Calculated properties

formula, space group, method, electronic density of states near the Fermi level (within about 0.2 eV) [states/eV per atom]
Pt8In, I4/mmm, PBEsol, 0.974